{"formula": "amorphous SiO2 film surface with an areal OH density of 4.1/nm²", "case": "phenylphosphonic acid adsorbed, 1.45 nm² periodic slab, gas held at 10 Pa", "xc": "transition-state theory on HSE06-D3(BJ)//r²SCAN+rVV10", "remark": "not checked against measurements; one patch of a glass that a learned potential made; the slab has a lower form", "log10 of the equilibrium fractional coverage by the intact molecule at 250 °C, ignoring reactions": 0.0}
{"formula": "interstitial C at the coincidence interface of B20 CoSi(001) with two sheets of graphene", "case": "0.77 nm² per solute atom, 4:15 coincidence of surface unit cells, 15° in-plane rotation, strain in graphene of 0.8% and -3%", "xc": "r²SCAN+rVV10", "remark": "not checked against measurements; an idealized interface, with no sites tried inside the graphene; may not be fully relaxed; the host has moments that may be an artifact; the interface was relaxed in a higher electronic state", "E_seg,FS (interstitial site in bulk CoSi, solute on the CoSi fracture surface, negative if favourable) [eV]": -2.72}
{"formula": "AuZr2", "sg": "I4/mmm", "case": "relaxed using the r2SCAN functional", "xc": "HSE06 + Boltzmann transport with a constant relaxation time", "remark": "the same calculation in r2SCAN missed its lab check on Hall coefficients for a constant mean free path; the lattice has imaginary phonons at 295 K in one or more functionals", "initial slope dρ_H/dB of the ordinary Hall resistivity for B ∥ a at 295 K (negative if electron-like) [×10⁻¹⁰ m³/C]": 8.67, "low-field ordinary R_H (295 K, H ∥ c) [×10⁻¹⁰ m³/C]": 1.02, "directionally averaged low-field Hall coefficient R_0 at T = 295 K [×10⁻¹⁰ m³/C]": 6.12}
{"formula": "gas-phase dissociative electron attachment e⁻ + AlMe3(NMe3) → AlMe3⁻ + NMe3", "xc": "ωB97M-V//ωB97X-D3(BJ)", "remark": "not checked against measurements", "thermodynamic threshold energy at 0 K [eV]": 1.37}
{"formula": "the sublimation Cu2(C5H10NSe2)4(s) → Cu2(C5H10NSe2)4(g) (C5H10NSe2 has SMILES CCN(CC)C(=[Se])[Se-])", "case": "molecular crystal, space group P21/c, 2 formula units per primitive cell", "xc": "rev-vdW-DF2", "remark": "this method missed its lab check on differences between like compounds; this functional's sublimation energies depend on the pseudopotentials", "magnitude of the static lattice energy (vibrations neglected) [kJ mol⁻¹]": 270.9, "subl. enthalpy (298 K, ΔE_static − 2RT approximation) [kJ mol⁻¹]": 266.0, "crystal dissociation energy into unrelaxed monomers [kJ mol⁻¹]": 282.4, "energy change on relaxing an isolated molecule from its crystal geometry [kJ mol⁻¹]": -11.5}
{"formula": "w-GaN with a 180° domain wall on (21-30)", "case": "kinked IDB*, kink spacing 2½ cells, migrating by kink motion, +5% biaxial strain perpendicular to the polar axis", "xc": "PBEsol", "remark": "not checked against measurements", "σ_DW [mJ/m²]": 262.9, "energy barrier for domain-wall motion by one step, per unit area [mJ/m²]": 140.9, "difference in polarization between the domains on either side of the wall [μC cm⁻²]": 234.3}
{"formula": "K", "sg": "Cmcm", "case": "structure optimized with r2SCAN, axes chosen so that c > b > a", "xc": "PBEsol", "remark": "in the main functional it relaxed into a higher symmetry", "ρ₀λ product along a (constant mean free path approximation) [×10⁻¹⁶ Ω m²]": 22.9, "ρ₀λ product along b (constant mean free path approximation) [×10⁻¹⁶ Ω m²]": 23.0, "ρ₀λ product along c (constant mean free path approximation) [×10⁻¹⁶ Ω m²]": 23.1, "ρ·λ (constant-MFP model, with ρ taken as 3/Tr σ) [×10⁻¹⁶ Ω m²]": 23.0}
{"formula": "Kr–Nb pair (neutral atoms, isolated)", "case": "energy: CM frame, scattering: classical, potential: repulsive part, state: lowest found", "xc": "scalar-relativistic ωB97M-V", "remark": "not checked against measurements", "momentum-transfer cross section at 100 eV [Å²]": 4.99, "momentum-transfer cross section at 300 eV [Å²]": 3.06, "momentum-transfer cross section at 1000 eV [Å²]": 1.59, "momentum-transfer cross section at 3000 eV [Å²]": 0.834}
{"formula": "amorphous oxide with a metal composition of In:Ga:Zn = 1:1:4", "case": "Zn atom (bonded to 4 O; 3.02 Å from the defect) at interstitial H (charge -1; as H on metal; nearest metals Ga at 1.5 Å, Ga at 2.3 Å, Zn at 2.5 Å, Zn at 3.0 Å and Ga at 3.1 Å)", "xc": "HSE06 on r²SCAN geometries", "remark": "such values missed their lab check; a learned potential made the glass; usually not the lowest form at this charge", "⁶⁷Zn quadrupolar coupling constant C_Q [MHz]": 24.4}
{"formula": "β-Si3N4", "sg": "P63/m", "case": "Si on N's site next to a vacancy of N, on the N site with 3 Si neighbours at a mean 1.73 Å and the N site with 3 Si neighbours at a mean 1.74 Å, net spin 1 μB at charge +3 and 0 μB at charge +2", "xc": "r2SCAN", "remark": "the pair isn't bound at some charges; one charge would lose its carrier to a band; this method missed its lab check", "(+3/+2) charge transition level above the VBM [eV]": -0.37, "(+3/+2) charge transition level below the CBM [eV]": 5.36}
{"formula": "O-covered Ir(111) (0.25 ML, fcc sites, 2×2)", "case": "Cl atom (in Cl3Si; bonded to Si, and to Ir of the surface) of reacted SiCl4 (split into Cl3Si (on Ir and O) and Cl (on Ir)), adsorbed at a surface density of 0.98 × 10¹⁴ per cm²", "xc": "RPBE ΔSCF on r²SCAN+rVV10 geometries", "remark": "not checked against measurements; other products may be lower", "ΔE_B(Cl 2p3/2) relative to Si-bonded Cl in SiCl4 gas with the surface's pre-adsorption work function added [eV]": -1.75}
{"formula": "the reaction Ta(NH)Br3* → TaBr3* + NH* on N-terminated ε-TaN(10-11)", "xc": "harmonic transition-state theory on optB88-vdW//rev-vdW-DF2", "remark": "the same calculation in rev-vdW-DF2 missed its lab check on barriers; the saddle has no imaginary mode on a rigid slab; the barrier may be too low, as DFT didn't follow the whole path", "log₁₀ of the forward rate constant k_f (s⁻¹) at 200 °C": 7.0, "log₁₀ of the forward rate constant k_f (s⁻¹) at 300 °C": 8.0, "log₁₀ of the forward rate constant k_f (s⁻¹) at 400 °C": 8.7, "base-10 logarithm of the per-site reverse rate constant in s⁻¹ at 300 °C and unit coverages": 5.8}
{"formula": "Mg–Sr pair (neutral atoms, isolated)", "case": "lowest state found, E(AB) − E(A) − E(B)", "xc": "scalar-relativistic MP2", "remark": "not checked against measurements", "interaction energy at a separation of 0.25 Å [eV]": 5413.0, "interaction energy at a separation of 0.3 Å [eV]": 3533.4, "interaction energy at a separation of 0.35 Å [eV]": 2412.2, "interaction energy at a separation of 0.4 Å [eV]": 1719.5, "interaction energy at a separation of 0.45 Å [eV]": 1271.0, "interaction energy at a separation of 0.5 Å [eV]": 959.5}
{"formula": "reaction Ru(CH2CHCHCH2)(PhEt)(g) + 16 CH3CH(CH3)OH(g) → Ru(s) + 16 CH3C(CH3)O(g) + 12 CH4(g)", "case": "PhEt: ethylbenzene", "xc": "ωB97M(2) with measured sublimation enthalpies", "remark": "the same calculation in ωB97M-V missed its lab check", "Δ_rH(298 K) [eV]": -1.70}
{"formula": "wurtzite-type Al0.75Sc0.25N(0001) capacitor with C-terminated TaC(111) electrodes at zero bias", "case": "8-cation-layer film, minority cations ordered in zigzag chains, NaCl-type TaC electrodes strained to the film's lattice, monodomain, sharp interfaces", "xc": "HSE06 band edges on the r²SCAN+rVV10 line-up", "remark": "this method missed its lab check", "n-type Schottky barrier with polarisation pointing away from the interface [eV]": 2.45, "φ_Bn at the interface where P points from the film into the electrode [eV]": 3.21, "hole injection barrier at the electrode from which the polarization points away [eV]": 2.70, "hole barrier Φ_h at the interface with positive bound polarization charge [eV]": 1.94}
{"formula": "CuPSiZr", "sg": "P4/nmm", "case": "relaxed using the r2SCAN functional", "xc": "r²SCAN+SOC + Boltzmann transport with a constant relaxation time", "remark": "the same calculation in r2SCAN missed its lab check on Hall coefficients for a constant mean free path; a component's sign depends on the scattering that is assumed; so anisotropic that a polycrystal's value can lie far from the mean", "initial slope dρ_H/dB of the ordinary Hall resistivity for B ∥ a at 295 K (negative if electron-like) [×10⁻¹⁰ m³/C]": -8.60, "low-field ordinary R_H (295 K, H ∥ c) [×10⁻¹⁰ m³/C]": 3.67, "directionally averaged low-field Hall coefficient R_0 at T = 295 K [×10⁻¹⁰ m³/C]": -4.51}
{"formula": "bare W(110)", "case": "surface W atom (bonded to 10 W, and to 2 C of the adsorbate; 0.1 Å above the adsorbate-free surface's top heavy atom) beside reacted thiophene (split into C4H4 (on W) and S (on W)), coverage 0.88 per nm²", "xc": "r²SCAN ΔSCF on r²SCAN+rVV10 geometries", "remark": "its lab check passed, but had no case like this; other products may be lower", "binding energy of the W 4f7/2 photoemission line (zero at the Fermi level, calibrated using one measured line) [eV]": 31.26, "E_B(W 4f7/2) − E_B(substrate W 4f7/2) [eV]": -0.13, "initial-state component of the W 4f7/2 binding energy shift with respect to the substrate line [eV]": 0.01, "final-state (screening) contribution to the W 4f7/2 binding energy shift from the substrate line [eV]": -0.14}
{"formula": "an isolated pair of neutral Br and Rh atoms", "case": "lowest electronic state found, head-on collision, by centre-of-mass energy", "xc": "scalar-relativistic Hartree-Fock", "remark": "not checked against measurements", "turning-point distance for a collision energy of 1000 eV [Å]": 0.644, "turning-point distance for a collision energy of 3000 eV [Å]": 0.4628}
{"formula": "free-standing (100) slab of polar orthorhombic (Pca21) ZrO2 with 6 cation layers", "case": "uncapped slab with 1×2 periodicity, polar axis ∥ c", "xc": "r²SCAN+rVV10", "remark": "not checked against measurements", "ECoN in cation layer 1 from the surface (mean of both sides)": 4.8, "ECoN in cation layer 2 from the surface (mean of both sides)": 6.0, "ECoN in cation layer 3 from the surface (mean of both sides)": 6.4}
{"formula": "InGaZnO4 in the amorphous phase", "case": "O atom (bonded to 1 In, 1 Ga and 1 Zn; 2.75 Å from the defect) at interstitial H (charge -1; as H on metal; nearest metals Zn at 1.6 Å, In at 2.1 Å, Zn at 2.8 Å, In at 3.0 Å and Ga at 3.3 Å)", "xc": "HSE06 on r²SCAN geometries", "remark": "such values missed their lab check; a learned potential made the glass; usually not the lowest form at this charge", "¹⁷O NMR quadrupolar coupling parameter C_Q [MHz]": 5.55}
{"formula": "a 6-atom Au cluster on hydroxylated α-Al2O3(0001), with 15.3 bridging OH per nm²", "case": "lowest form found, unreacted with the surface", "xc": "r²SCAN+rVV10", "remark": "this method missed its lab check; a larger cell may hold a lower, longer shape; the flat form isn't level", "energy released per atom when isolated adatoms aggregate into the cluster (positive if exothermic) [eV]": 1.42, "dissociation energy for loss of one atom as an isolated adatom [eV]": 2.24, "energy per atom above the bulk-metal reference [eV]": 1.37, "energy released per atom on forming the adsorbed cluster from free gas-phase atoms (positive if exothermic) [eV]": 2.45, "dissociation energy into adsorbed 4-atom and 2-atom clusters [eV]": 1.18, "dissociation energy into adsorbed 3-atom and 3-atom clusters [eV]": 2.66}
{"formula": "self-trapped holes (a peroxide at charge +2) in amorphous Ga2O3", "case": "on atoms within a few Å of an O site at the top of the valence band, originally bonded to Ga at 1.76 Å, Ga at 1.83 Å", "xc": "DD-PBE0", "remark": "a learned potential made the glass; not checked against measurements, and a related check on crystals missed; a single hole may be bound too weakly; one site in one model", "correlation energy U [eV]": -0.99}
{"formula": "HfO2:Sr (Pca2₁, 3.12% cation-site substitution, 1.56% of O sites vacant for charge balance)", "case": "(001) layer strained biaxially by 0%, random alloy modelled by a single Hf31SrO63 SQS, no domain walls, long axis as 1 and polarization direction as 3, fluorite taken as the nonpolar reference", "xc": "PBEsol", "remark": "not checked against measurements", "d33,f (clamped film, out-of-plane) [pm/V]": -3.55}
{"formula": "amorphous SiO_x network with stoichiometry x = 1.75 (represented by Si40O70)", "case": "reaction Si-O + H2O → Si-OH + H-O of one molecule with one Si-O bond, one bond chosen as representative, 1.62 Å long, coordination 4 O at the attacked Si and 2 Si at the leaving O, angle at that O 125°", "xc": "r²SCAN+rVV10", "remark": "the glass is a bond-switching model", "ΔZPE of the pre-reaction complex (vs. free molecule + bare glass) [eV]": 0.06, "ΔE_ZPE for the reaction (starting from the free gas and the empty glass) [eV]": 0.11}
{"formula": "P21/c ZrO2 with 12.5% of the cations replaced by Sc and 12.5% by Nb", "case": "fully relaxed Zr24Sc4Nb4O64 supercell, one special quasi-random structure", "xc": "r²SCAN+rVV10", "ECN of O": 3.4, "mean bond length around O [Å]": 2.125}
{"formula": "amorphous oxide with a metal composition of In:Ga:Zn = 1:2:1", "case": "pristine structure", "xc": "HSE06 on r²SCAN geometries", "remark": "such values missed their lab check; a learned potential made the glass", "¹⁷O C_Q magnitude averaged over sites and over 4 quenched models [MHz]": 4.30, "¹⁷O NMR quadrupolar coupling C_Q (mean absolute value, minimum over 4 melt-quench models) [MHz]": 4.15, "mean absolute C_Q(¹⁷O), max. of 4 quenched samples [MHz]": 4.50, "scatter (1σ) of the mean size of the quadrupole coupling C_Q of ¹⁷O (over 4 quenched samples) [MHz]": 0.17, "mean size of the quadrupole coupling C_Q of ⁶⁷Zn (mean over 4 quenched samples) [MHz]": 23.9, "mean size of the quadrupole coupling C_Q of ⁶⁷Zn (lowest of 4 quenched samples) [MHz]": 22.1}
{"formula": "oxygen vacancy in amorphous In–Ga–Zn–O (In:Ga:Zn = 5:1:6)", "case": "S1 (162-atom structural model)", "xc": "HISS + transition-state theory with r²SCAN prefactors", "remark": "a learned potential made the glass; not checked against measurements; the highest saddle's energy is only estimated", "lg(D / cm² s⁻¹) at 100 °C for q = +2": -18.9, "lg(D / cm² s⁻¹) at 200 °C for q = +2": -15.1, "lg(D / cm² s⁻¹) at 300 °C for q = +2": -12.7, "lg(D / cm² s⁻¹) at 400 °C for q = +2": -10.9}
{"formula": "Si", "case": "Ir in an interstitial position, spin state with total moment 0 μB for defect charge +1 and 1 μB for defect charge 0", "xc": "r2SCAN", "remark": "the spin is unsure; such energies were too low in their lab check", "E_em^vert (e⁻ capture, initial q = +1) [eV]": 0.60, "vertical defect-to-conduction-band transition energy, initial charge 0 [eV]": 0.75, "vertical absorption energy for exciting a valence band electron to the defect at charge +1 [eV]": 0.17}
{"formula": "short-circuited metal-ferroelectric-metal capacitor of P4mm KNbO3(001) with SrO-terminated SrMoO3(001) as the metal", "case": "17 cation planes thick, ending in NbO2, cubic perovskite SrMoO3 strained to fit the film, abrupt single-domain model, at the interface that the polarization points away from", "xc": "r²SCAN+rVV10", "remark": "not checked against measurements", "density of atomic contacts across the interface between film-side Nb and electrode-side O [per nm²]": 6.3, "minimum Nb(film)–O(electrode) interatomic distance d_min [Å]": 2.08, "average contact length d_avg from niobium in the film to oxygen in the electrode [Å]": 2.08, "density of atomic contacts across the interface between film-side O and electrode-side Sr [per nm²]": 25.4, "minimum O(film)–Sr(electrode) interatomic distance d_min [Å]": 2.71, "average contact length d_avg from oxygen in the film to strontium in the electrode [Å]": 2.71}
{"formula": "one additional Cl atom incorporated in an amorphous Ti35Si22N43 matrix", "case": "in one cell, at the highest saddle of the easiest endless path, with nearby atoms Si 2.52, Ti 2.54, N 2.60, Si 2.61, Ti 2.61, Ti 2.62, N 2.64, N 2.81, N 2.87, Ti 3.02 Å away, without zero-point energy", "xc": "r2SCAN", "remark": "not checked against measurements; the chain of hops may not join up in DFT; for H in metallic glasses such barriers are mostly above the measured ones; a learned potential made the glass", "energy barrier to permeation per permeating atom measured from gas-phase Cl2 [eV]": 1.85}
{"formula": "Co substituting for Rh at the Σ3 (111)[1-10] symmetric tilt grain boundary in RhAl with the CsCl structure", "case": "Γ = 1/0.61 atoms/nm²", "xc": "RPBE", "remark": "not checked against measurements; the fracture surfaces are metastable", "Rice-Wang embrittlement energy per solute atom, signed negative for embrittlers and positive for cohesion enhancers, solute at its lowest-energy site on either fracture surface [eV]": -0.02}
{"formula": "the gas-phase reaction Ga(NEt2)3 + NH3 → Ga(NH2)(NEt2)2 + HNEt2", "xc": "transition-state theory on ωB97M-V//PBE0-D3(BJ)", "remark": "not checked against measurements; the saddle lies below the separated products; the reactants first form a complex; the barrier from the reactants' complex may be much higher", "log10 of the effective first-order rate constant in s⁻¹ for 100 Pa of coreactant at 200 °C": 1.7, "log10 of the effective first-order rate constant in s⁻¹ for 100 Pa of coreactant at 300 °C": 1.7, "log10 of the effective first-order rate constant in s⁻¹ for 100 Pa of coreactant at 400 °C": 1.8}